First-principles data

* Al₂Pt [Fm3̄m], fluorite type, uniaxial deformation normal to (110), transverse strains held at zero: r2SCAN volumetric strain at a tensile strain of 1.2% 1.2 %, volumetric strain at a tensile strain of 3% 3.0 %, volumetric strain at a tensile strain of 6% 6.0 %, volumetric strain at a tensile strain of 9% 9.0 %, volumetric strain at a tensile strain of 12% 12.0 %, volumetric strain at a tensile strain of 15% 15.0 %
* hexagonal La₂O₃, Y–Y defect pair (Y_La–Y_La), charge +1, spin 1/2, about Cs symmetry, nucleus: La with 7 O at 2.33 to 2.93 Å, 2.93 Å from the atom with the most spin: HSE06 spin-up minus spin-down electron count in the atom's Voronoi cell -0.001 electrons, p-orbital spin population in the atom's PAW sphere 0.001 electrons, N_d↑ − N_d↓ in the atom's PAW sphere -0.001 electrons
* wurtzite ZnO(0001) thin film sandwiched between MoSi₂(110) electrodes under short-circuit conditions, 8 cation planes thick, tetragonal MoSi2 strained to fit the film, abrupt single-domain model, planes counted from the interface that the polarization points away from: r2SCAN+rVV10 (remark: not checked against measurements; the electrode is strained by up to 5.6%) average cation Bader charge in cation layer 1 1.24 e, average cation Bader charge in cation layer 2 1.26 e, average cation Bader charge in cation layer 3 1.26 e, average cation Bader charge in cation layer 4 1.27 e, average cation Bader charge in cation layer 5 1.27 e, average cation Bader charge in cation layer 6 1.27 e
* HfZrO4 [Pc], La on Hf's site next to W on Hf's site, an ordered alloy, in its lowest form at each charge: r2SCAN (remark: the supercell may bias an open shell's anisotropy; not checked against measurements) lowest principal value of the defect elastic dipole, q = -1, Fermi energy at the valence-band maximum (expansion positive) 12.9 eV, intermediate principal component of the defect elastic dipole in charge state -1, Fermi energy at the valence-band maximum, positive for a defect that expands the host 16.1 eV, highest elastic dipole principal value for the defect with charge -1, Fermi level at the top of the valence band (expansion positive) 22.1 eV
* a Si vacancy near the interface of Si4O5N2 on Si(001), 0.6 Å into the Si from interface 2, at a site bonded to 2 O + 2 Si: HSE06 (remark: one site in one model; a metastable level; a nearby site is lower; a lower state of another sort isn't counted; the defect moves or rebonds away from this site; includes a wider rearrangement of the stack; its rebonding leaves an atom further out short of a bond; this method missed its lab check) E − E_v of Si for the vertical -1 → -2 transition 1.29 eV, Franck-Condon shift in the final state of the -1 → -2 charge transition 0.30 eV, E − E_v of Si for the vertical -2 → -1 transition 0.76 eV, Franck-Condon shift in the final state of the -2 → -1 charge transition 0.23 eV, mass-weighted displacement ΔQ between charge states -1 and -2 2.8 amu^½ Å
* elementary step H₂* → 2H* on Mo(321) in the presence of 1.8 C₆H₆* per nm², 1.67 nm² of surface per periodic cell: RPBE//rev-vdW-DF2 E_a of the reverse step, with the products adsorbed apart as the reference 1.21 eV, E_TS − E(gas-phase reactant) -0.01 eV
* AlH2(N(CH3)2) adsorbed on Al/Cu-terminated η2-CuAl(001) (axes b < c < a): rev-vdW-DF2 longest aluminum-hydrogen bond length in the adsorbate 1.76 Å
* bare m-HfO₂(1̄11) surface, Si atom (bonded to H and 3 C) of intact adsorbed SiHMe3, θ = 0.76 nm⁻²: PBEsol ΔSCF on r2SCAN+rVV10 geometries (remark: not checked against measurements) core-level Si 2p3/2 binding-energy shift (relative to Si bonded to H and 3 C in gaseous SiHMe3) -0.02 eV
* the reaction CH3NH* → CH3N* + H* on Si-terminated HfSi(210) (axes b < c < a): rev-vdW-DF2 length of the breaking N-H bond in the transition state 1.38 Å, magnitude of the TS imaginary frequency with the slab atoms held fixed 1265 cm^-1, q_ads(TS), net Bader charge -1.20 e, ZPE(TS) − ZPE(reactant state) -0.18 eV
* P(CH₃)₃* on Al/Cu-terminated θ-CuAl₂(101): optB88-vdW//rev-vdW-DF2 (remark: the same calculation in rev-vdW-DF2 missed its lab check on binding energies) ΔG_ads (harmonic approximation, 200 °C, 10 Pa) 0.04 eV, ΔG_ads (harmonic approximation, 300 °C, 10 Pa) 0.28 eV, ΔG_ads (harmonic approximation, 400 °C, 10 Pa) 0.53 eV
* bare NiAl(110), etch step CH3Cl(g) → CH3 (on 1 Al) + Cl (on 1 Al and 2 Ni) (CH3Cl breaking its C-Cl bond), 0.92 nm² cell: transition-state theory on RPBE//r2SCAN+rVV10 (remark: not checked against measurements) base-10 logarithm of the forward rate per unoccupied site in s⁻¹, from the gas at 1 Torr, 25 °C -14.7, base-10 logarithm of the forward rate per unoccupied site in s⁻¹, from the gas at 1 Torr, 250 °C -6.9, base-10 logarithm of the forward rate per unoccupied site in s⁻¹, from the gas at 1 Torr, 600 °C -2.5
* gas-phase ligand exchange Ti(N(CH3)2)3Cp + Si2H6 → TiH(N(CH3)2)2Cp + CH3N(CH3)SiH2SiH3: PW6B95-D3(BJ)//ωB97X-D3(BJ) (remark: not checked against measurements) enthalpy change of the reaction at 298 K 34.7 kJ mol⁻¹
* diffusion of the Si vacancy along the Σ5 (310)[001] symmetric tilt grain boundary in fluorite CoSi2: RPBE (remark: not checked against measurements) energy change on moving the defect from bulk CoSi₂ to the boundary (negative if energetically favourable) -1.20 eV
* bilayer of PtSSe (S-Pt-Se from the bottom) on PtSSe (Se-Pt-S from the bottom) with its upper layer shifted 5/12 of the cell's long diagonal from AcB BcA stacking, sites lettered from the bottom, anions in capitals, AcB CaB is at 1/3: r2SCAN+rVV10 (remark: not checked against measurements) energy relative to AcB CaB stacking 15.19 meV per unit cell, interlayer spacing d (between the facing atomic planes) 2.902 Å, dipole potential step (upper vacuum relative to lower vacuum) -62.4 mV
* hydroxylated beta-phase Ga₂O₃(010) carrying 5.8 on-top OH and 5.8 bridging OH per nm², etch step *Ga + *OH + HF(g) + NH3(g) → *Ga-F + H2O(g) + NH3(g) (HF turning OH into H2O, with NH3 as the proton's relay), computational cell spanning 1.37 nm² in the surface plane: r2SCAN+rVV10 (remark: not checked against measurements; a barrierless path may exist; a better way to the gas may need less; a higher saddle may lie on the way; no saddle was found) reaction barrier relative to the initial structure of the pathway 2.41 eV, overall E_a (max. rise from any state to a later one, incl. desorption) 2.41 eV
* amorphous phase of Ta₂O₅, reaction Ta-O + H2S → Ta-SH + H-O of one molecule with one Ta-O bond, single typical site: bond length 1.9 Å, Ta under attack with 6 O neighbors, departing O with 2 Ta neighbors and a bond angle of 141°: rev-vdW-DF2 on r2SCAN+rVV10 geometries (remark: not checked against measurements; a learned potential made the glass; other bonds change too; the search is unsure in glasses with a metal) ΔE(free molecule + empty glass → pre-reaction complex) 1.79 eV
* hafnon (HfSiO₄), N–vacancy defect pair (N_O–Vac_O), in the energetically most favorable arrangement on its migration route: r2SCAN (remark: a rival form or path lies close; not checked against measurements) relaxation volume for q = -1, E_F at the VBM -0.5 Å3, relaxation volume for q = -1, E_F at the CBM -4.5 Å3
* Zn_Hf near the a-HfO₂/a-In₃GaZn₂O₈ interface, layer: amorphous HfO₂, distance from interface 2: 0.9 Å, bonded atoms: 8 O: TASK (remark: one site in one model; the glass itself may hold the carrier; includes a wider rearrangement of the stack; involves a charge at which the stack's own anions bond to each other; the same calculation in HSE06 missed its lab check) E_t − E_v (0/-2), a-In₃GaZn₂O₈ 0.58 eV
* cluster of 5 indium atoms on the bare (001) face of C54 TiSi₂, most favorable stacked or standing-up configuration: r2SCAN+rVV10 (remark: the thin slab distorts; the surface is metastable, as it has a lower form) r_min(In-In) within the cluster 2.90 Å, shortest bond length to surface Si 2.68 Å, net Bader charge of the cluster -0.09 e, μ_spin(cluster), Hirshfeld 0.0 Bohr magnetons, E_adh (vs. isolated cluster at its as-adsorbed geometry, positive if bound) 7.18 eV
* low quartz (SiO₂), Ag replacing Si, total magnetic moment 1 μB for q = 0 and 0 μB for q = -1: DD-r2SCAN mass-weighted displacement ΔQ between charge states 0 and -1 12.17 amu^½ Å, largest shift in atomic position between the relaxed 0 and -1 charge states 0.86 Å
* reaction Rh(C2H4)2(acac)* → Rh(C2H4)(acac)* + C2H4* on Rh(111) precovered with 5.7 NH per nm², 1.57 nm² cell, acac: acetylacetonate: RPBE//rev-vdW-DF2 (remark: the barrier may be far too high, as the path may not begin at the reactant's lowest pose; DFT didn't follow the whole path; it binds differently on the clean surface; the clean surface's value is doubtful) TS energy shift, covered minus clean surface, gas-referenced 2.20 eV
* h-BN [P63/mmc], Be on B's site next to a vacancy of B, at the measured lattice, charge -1, spin 1/2, about C1 symmetry, nucleus: N with 3 B at 1.43 to 1.44 Å, 2.39 Å from the atom with the most spin: PBEsol on HSE06 geometries a_iso(¹⁴N) 11.5 MHz, nitrogen-14 anisotropic hyperfine parameter (A∥ − a)/2 2.94 MHz, C_Q(¹⁴N) -0.26 MHz, spin-up minus spin-down electron count in the atom's Voronoi cell 0.046 electrons
* Ti on W's site in free-standing monolayer WSSe (Janus 2H): r2SCAN+rVV10 (remark: depends on the cell's size; such values missed their lab check) E(+1/0) - E_VBM -0.16 eV, E_CBM - E(+1/0) 2.01 eV, ε(+1/0) − E_vac -5.82 eV
* O vacancy near the SiO₂/strained-Si₀.₇₅Ge₀.₂₅(001) interface, strain set by Si, 0.9 Å into the Si0.75Ge0.25 from interface 1, total charge 0, reaction: Si-Si + H2O → Si-OH + H-Si: HISS (remark: one path at one site in one model; the bonds that change differ from those named; the reactants have a lower arrangement; not checked against measurements) formation energy of the initial state from the neutral site and gas-phase H₂O 0.09 eV